Ga$_{2}$Sc$_{2}$MgO$_{7}$ in P6$_{3}$mc by r2SCAN meta-GGA -> G-modulus 80 GPa, Young modulus 210 GPa
Pd$_{2}$IrTa in I4/mmm by r2SCAN meta-GGA -> G-modulus 110 GPa, Young modulus 289 GPa
Hf21TlGe2C14Sb12 in R-3 by r2SCAN meta-GGA -> G-modulus 30 GPa, Young modulus 73 GPa
WK$_{3}$AsSe$_{3}$ in Pnma by r2SCAN meta-GGA -> G-modulus 8 GPa, Young modulus 20 GPa
Hf6Zr8Pd7 in I4/mmm by DFT (PBEsol) -> G-modulus 56 GPa, Young modulus 149 GPa
CsCl-type CsI in Pm$\bar{3}$m by r2SCAN+rVV10 -> G-modulus 9 GPa, Young modulus 23 GPa; vs measured: shear modulus = 7.37 GPa (CsCl type, 286 K, Hill average from single-crystal constants, ultrasonic pulse), Young's modulus = 18 GPa (cubic, polycrystal, 293 K)
Ba$_{4}$Fe$_{6}$O$_{16}$Se in I$\bar{4}$3m by r2SCAN+rVV10 -> G-modulus 26 GPa, Young modulus 69 GPa
HfSi in Cmcm by r2SCAN meta-GGA -> G-modulus 102 GPa, Young modulus 254 GPa
Be$_{4}$SrO$_{5}$ in Pmn2$_{1}$ by r2SCAN meta-GGA -> G-modulus 60 GPa, Young modulus 154 GPa
HfZr7AgAl2Pb4N4 in Pm by r2SCAN meta-GGA -> G-modulus 38 GPa, Young modulus 102 GPa
Ru$_{4}$YGe$_{2}$ in P4$_{2}$/mnm by r2SCAN meta-GGA -> G-modulus 63 GPa, Young modulus 171 GPa
In$_{2}$ZnCsAs$_{3}$ in P4$_{2}$/mmc by r2SCAN+rVV10 -> G-modulus 18 GPa, Young modulus 48 GPa
γ-Ni$_{2}$SiO$_{4}$ by r2SCAN+U -> G-modulus 110 GPa, Young modulus 283 GPa; vs measured: shear modulus = 106 GPa (spinel, single crystal, 298 K)
SnAl$_{3}$CdAs$_{5}$ in P1 by r2SCAN+rVV10 -> G-modulus 36 GPa, Young modulus 92 GPa
AlMnLaSrO$_{6}$ in P6$_{3}$/mmc by r2SCAN+rVV10 -> G-modulus 98 GPa, Young modulus 250 GPa
Y4ON3 in Pm-3m by r2SCAN meta-GGA -> G-modulus 125 GPa, Young modulus 302 GPa
Ti$_{3}$AlSiN$_{6}$ in P2$_{1}$/m by r2SCAN meta-GGA -> G-modulus 128 GPa, Young modulus 316 GPa
Sn$_{2}$InCd$_{4}$Li$_{8}$SbTe$_{16}$ in Pm by r2SCAN+rVV10 -> G-modulus 10 GPa, Young modulus 26 GPa
Ti2Ru4AlSi in P4/mmm by r2SCAN meta-GGA -> G-modulus 118 GPa, Young modulus 304 GPa
PbInHf$_{12}$Ge$_{4}$C$_{6}$ in P$\bar{6}$ by r2SCAN meta-GGA -> G-modulus 101 GPa, Young modulus 249 GPa
Bi3O4F in I23 by r2SCAN meta-GGA -> G-modulus 29 GPa, Young modulus 72 GPa
Ni$_{13}$Ca$_{3}$Sr in R3m by r2SCAN meta-GGA -> G-modulus 49 GPa, Young modulus 128 GPa
FeNdBa$_{2}$O$_{6}$ in Fm$\bar{3}$m by r2SCAN+U -> G-modulus 69 GPa, Young modulus 178 GPa
Y$_{3}$Si$_{2}$N in P4/mbm by r2SCAN meta-GGA -> G-modulus 56 GPa, Young modulus 142 GPa
Ga$_{2}$Au$_{6}$Cu in P$\bar{6}$2m by r2SCAN meta-GGA -> G-modulus 23 GPa, Young modulus 65 GPa
ZrMo2O8 in C2/c by r2SCAN meta-GGA -> G-modulus 46 GPa, Young modulus 120 GPa
GaCo$_{11}$ in P4/mmm by r2SCAN meta-GGA -> G-modulus 94 GPa, Young modulus 243 GPa
K7Mo3O13 in P-1 by r2SCAN+U -> G-modulus 12 GPa, Young modulus 31 GPa
Ta$_{2}$Zr$_{7}$N$_{9}$ in Fm$\bar{3}$m by r2SCAN meta-GGA -> G-modulus 155 GPa, Young modulus 393 GPa
Al$_{2}$IrMg in Fm$\bar{3}$m by r2SCAN+rVV10 -> G-modulus 47 GPa, Young modulus 127 GPa
rock-salt CdS by r2SCAN+rVV10 -> G-modulus 40 GPa, Young modulus 105 GPa; vs measured: CdS (P63mc): shear modulus = 15 GPa, Young's modulus = 45 GPa
Ta$_{2}$Cu$_{3}$O$_{8}$ in P$\bar{1}$ by r2SCAN+U+rVV10 -> G-modulus 60 GPa, Young modulus 156 GPa